Computed values

According to r2SCAN + SOC, CsK$_2$HgBr$_5$ (Immm) has a valence spin splitting of 0.00 meV, a valence spin splitting coefficient α of 0.00 eV Å, a conduction spin splitting of 0.00 meV and a conduction spin splitting coefficient α of 0.00 eV Å.

According to r²SCAN, La6NiAu2N (P21/c) has a plasma frequency of 1.75 eV, a rms Fermi velocity of 2.05 ×10⁵ m/s, a resistivity times mean free path of 35.7 ×10⁻¹⁶ Ω m², a lowest plasma frequency of 1.42 eV, a highest plasma frequency of 2.16 eV and a resistivity times mean free path along best axis of 24.8 ×10⁻¹⁶ Ω m².

According to r2SCAN+rVV10, Ag$_2$CuTeSe$_4$ (I-4) has a unscreened plasma energy of free electrons of 1.89 eV, a least unscreened plasma energy over polarisations of 1.57 eV, a lowest plasmon of 14.51 eV, a sunlight absorbed by an opaque piece of 61 %, a daylight through a 10 nm film of 42 % and a width of hyperbolic range of 0.00 eV.

At the r2SCAN+rVV10 shifted to the HSE06 gap level, Hg(AsF6)Br (P1) shows a refractive index at long wavelengths of 1.76, an electronic permittivity of 3.10, a refractive index at 589 nm of 1.83, a birefringence at long wavelengths of 0.442, a birefringence at 589 nm of 0.555 and a Abbe number of 14.

At the r2SCAN+rVV10 level, MnCrS4 (P2/m) shows a permittivity at 633 nm (ε1) of 7.2 and a permittivity at 633 nm (ε2) of 7.8.

At the r²SCAN level, La$_2$IrSi$_2$ (C2/m) shows a unscreened plasma energy of free electrons of 2.49 eV, a least unscreened plasma energy over polarisations of 1.91 eV, a lowest plasmon of 14.10 eV, a sunlight absorbed by an opaque piece of 50 %, a daylight through a 10 nm film of 32 % and a width of hyperbolic range of 0.00 eV.

At the r²SCAN level, CaIr$_3$Ga$_2$ (P6/mmm) shows an interband ε2 (0.5 eV) of 22, an interband ε2 (0.75 eV) of 36, an interband ε2 (1 eV) of 59, an interband ε2 (1.25 eV) of 45, an interband ε2 (1.5 eV) of 34 and an interband ε2 (2 eV) of 12.

At the r2SCAN+rVV10 level, Ba$_2$AgZn$_3$Bi$_4$ (P-4m2) shows a reflectance (450 nm) of 52 %, a reflectance (550 nm) of 50 %, a reflectance (633 nm) of 50 % and a reflectance (650 nm) of 49 %.

At the r2SCAN+rVV10 level, C$_7$H$_5$KOS (C2/c) shows an elastic constant (C11) of 30.1 GPa, an elastic constant (C12) of 10.1 GPa, an elastic constant (C13) of 8.6 GPa, an elastic constant (C22) of 21.2 GPa, an elastic constant (C23) of 10.3 GPa and an elastic constant (C33) of 26.7 GPa.

According to r²SCAN, RhPd$_2$Ga$_3$ (P4/mmm) has an interband ε2 (3 eV) of 11 and an interband ε2 (5 eV) of 6.3.

At the r²SCAN level, Cu$_3$PO$_4$ (P-43m) shows a mean Bader charge (Cu) of 0.72 e, a mean Bader charge (P) of 3.84 e and a mean Bader charge (O) of -1.50 e.

According to r2SCAN+U, ErCrO3 (Pnma) has a field gradient Vzz (Cr) of 0.89 ×10²¹ V/m², a field gradient's asymmetry (Cr) of 0.46, a quadrupole coupling size (Cr) of 3.24 MHz and a highest NQR line (Cr) of 1.68 MHz.

According to r²SCAN, Hf6MnRu5 (Immm) has a unscreened plasma energy of free electrons of 4.44 eV, a least unscreened plasma energy over polarisations of 4.34 eV, a lowest plasmon of 12.99 eV, a sunlight absorbed by an opaque piece of 48 %, a daylight through a 10 nm film of 18 % and a width of hyperbolic range of 0.00 eV.

At the r2SCAN+rVV10 shifted to the HSE06 gap level, Na$_2$Al$_2$Sb$_3$ (P2$_1$/c) shows a calculated onset above band gap of 0.21 eV, an onset of direct absorption at 10 per μm of 2.32 eV, a direct absorption at 589 nm of 4.8 per μm and an efficiency of an ideal solar cell 0.5 μm thick by direct absorption of 26.7 %.

According to r²SCAN, Zr$_3$Ti (P6$_3$/mmc) has a mean interband ε2 from 800 to 2500 nm of 46.

At the r²SCAN level, Au4Zn3Ga (I4/mmm) shows an interband ε2 (3 eV) of 9.2 and an interband ε2 (5 eV) of 3.1.